{"formula": "Ti2Mn2Ru", "sg": "R-3m", "xc": "MACE-MPA-0 (machine-learned potential)", "remark": "doubtful: it relaxed to a cell whose proportions differ from the given one's by over 8%", "G_Hill [GPa]": 42.21, "Young's modulus E in the Hill approximation [GPa]": 116.9, "C11 [GPa]": 273.3, "C12 [GPa]": 116.0, "C13 [GPa]": 115.2, "C33 [GPa]": 280.8}
{"formula": "Sr3BiBr3", "sg": "No. 221", "xc": "PET-MAD-S 1.6 (machine-learned potential)", "G_Hill [GPa]": 17.64, "Young's modulus E in the Hill approximation [GPa]": 43.63, "C11 [GPa]": 68.04, "C12 [GPa]": 7.41, "C44 [GPa]": 12.08, "Poisson's ratio (Voigt–Reuss–Hill average)": 0.237}
{"formula": "half-Heusler NbIrSn", "xc": "GGA-PBEsol", "G_Hill [GPa]": 75.21, "Young's modulus E in the Hill approximation [GPa]": 199.3, "C11 [GPa]": 282.6, "C12 [GPa]": 144.0, "C44 [GPa]": 79.40}
{"formula": "Sc2TiGaO", "sg": "No. 123", "xc": "SevenNet-0 (machine-learned potential)", "remark": "doubtful: it relaxed to a cell whose proportions differ from the given one's by over 8%", "G_Hill [GPa]": 52.47, "Young's modulus E in the Hill approximation [GPa]": 133.3, "C11 [GPa]": 207.8, "C12 [GPa]": 50.32, "C13 [GPa]": 50.45, "C33 [GPa]": 159.0}
{"formula": "GaAl2N3", "sg": "No. 44", "xc": "PET-OMAD-S (machine-learned potential)", "G_Hill [GPa]": 109.1, "Young's modulus E in the Hill approximation [GPa]": 274.8, "Poisson's ratio (Voigt–Reuss–Hill average)": 0.259, "empirically estimated Vickers hardness [GPa]": 16.48, "longitudinal sound velocity v_l (polycrystalline) [km/s]": 8.885, "polycrystalline transverse sound velocity [km/s]": 5.065}
{"formula": "Sn3PbTe4", "sg": "Pm-3m", "xc": "PET-OMAD-S (machine-learned potential)", "G_Hill [GPa]": 21.30, "Young's modulus E in the Hill approximation [GPa]": 54.69, "maximum zone-centre phonon frequency ω_max of the modelled cell [cm-1]": 85.80, "mixing enthalpy with respect to Fm-3m PbTe and Fm-3m SnTe [meV/atom]": 4.108, "Poisson's ratio (Voigt–Reuss–Hill average)": 0.284, "longitudinal sound velocity v_l (polycrystalline) [km/s]": 3.165}
{"formula": "PbSe2", "sg": "I4/mcm", "xc": "GGA-PBEsol", "G_Hill [GPa]": 21.19, "Young's modulus E in the Hill approximation [GPa]": 56.21, "C11 [GPa]": 75.38, "C12 [GPa]": 56.66, "C13 [GPa]": 39.62, "C33 [GPa]": 68.80}
{"formula": "Hf3NbAl2", "sg": "P-3m1", "xc": "MACE-MPA-0 (machine-learned potential)", "G_Hill [GPa]": 68.08, "Young's modulus E in the Hill approximation [GPa]": 176.4, "C11 [GPa]": 241.3, "C12 [GPa]": 109.5, "C13 [GPa]": 83.14, "C33 [GPa]": 260.6}